First-principles data

* CdLiRbTe₂ (#119): r2SCAN average volume per atom 32.8 Å³ per atom
* PtLaAs (#109), biaxial ε∥ = -1.5%, (110) plane: HSE03 average volume per atom 22.3 Å³ per atom
* Ru₃Nb (#25), with the lattice vectors of MoRu₃: HSE06 density of states N(E) averaged over approximately EF ± 0.2 eV 0.872 states/eV per atom, Fermi velocity averaged over the Fermi surface 4.371 10⁵ m/s
* Pt₃Mo (#47): PBEsol calculated bandgap energy 0.00 eV
* scheelite VScO₄: r2SCAN elastic stiffness coefficient c44 50.04 GPa, Poisson's ratio (Hill) 0.364, vL (polycrystal) 7.605 km s⁻¹, vt (polycrystal) 3.516 km s⁻¹, Debye temperature from elastic constants 538.8 K
* NiWZr₂ (#123): RPA@r²SCAN ΔHf -0.10 eV atom⁻¹
* GaAs (#36): PET-OMAD-S (machine-learned potential) VRH shear modulus G 36.68 GPa, isotropic Young's modulus in the Voigt–Reuss–Hill (VRH) scheme 92.62 GPa, Poisson's ratio (Hill) 0.263, vL (polycrystal) 4.642 km s⁻¹, vt (polycrystal) 2.634 km s⁻¹, Debye temperature from elastic constants 307.9 K [measured: GaAs (F-43m): Young's modulus = 116 GPa, Poisson's ratio = 0.24, longitudinal speed of sound = 5.15 km/s (acoustic velocity for backward Brillouin scattering), transverse speed of sound = 3.35 km/s (300 K); GaAs (cubic, F-43m): Debye temperature = 344 K; GaAs (zincblende, F-43m): shear modulus = 48.8 GPa (isotropic polycrystal average)]
* TiRh2In (Fm-3m), on the lattice of MgRh2In: r2SCAN (remark: without LO-TO splitting) top zone-centre optical mode 204 cm^-1
* Al₃Ni₂Nb (#123): GAM (remark: without LO-TO splitting) top zone-centre optical mode 361 cm^-1
* SnNaAs (#156): LDA ΔHf -0.31 eV atom⁻¹
* AlZnCa₂ (#63): PBEsol ΔHf -0.24 eV atom⁻¹
* Zn₃BeSe₂Te₂ (#25), under 3 GPa pressure: r2SCAN lattice parameter along the a axis 4.016 Å, cell length b 4.029 Å, lattice parameter c 11.38 Å, volumetric mass density 5.576 g cm⁻³, average nearest-neighbor distance 2.432 Å, shortest Te nearest-neighbour distance 2.424 Å
* Ga₃MgBa (#119): mBEEF ΔHf -0.43 eV atom⁻¹
* AgAu₅ (#65), [010] axis strained uniaxially by +0.5%: r2SCAN average volume per atom 17.5 Å³ per atom
* Al₃PtRhRu (#38), biaxial ε∥ = +1.5%, (001) plane: PBEsol density of states N(E) averaged over approximately EF ± 0.2 eV 0.231 states/eV per atom, energy relative to the unstrained structure 6.747 meV/atom, average in-plane normal stress (+ tensile, − compressive) 5.165 GPa
* TiZrPSe₂ (#10): HSE06+D3(BJ) ΔHf -1.41 eV atom⁻¹
* TaMoSiC3 (P3m1): r2SCAN ΔHf 0.11 eV atom⁻¹
* AlRhSr₂ (#160): PET-OMat-S (machine-learned potential) average volume per atom 33.6 Å³ per atom
* AlGa₄BN₆ (#146), under 8 GPa pressure: AM05 average volume per atom 9.8 Å³ per atom
* W₂Ti₂N₃ (#139): r2SCAN room-temperature resistivity 21.8 micro-ohm cm
* PtMo₃ (#10): LDA density of states N(E) averaged over approximately EF ± 0.4 eV 0.861 states/eV per atom
* NbHfLaO₆ (#163), biaxial ε∥ = +1%, (0001) plane: r²SCAN-L calculated bandgap energy 3.82 eV
* Ga₂Te₅ (#87): PET-OMAD-S (machine-learned potential) average volume per atom 30.0 Å³ per atom
* Al₄CuPtRh₂ (#166): PET-OMat-S (machine-learned potential) bulk modulus B0 170 GPa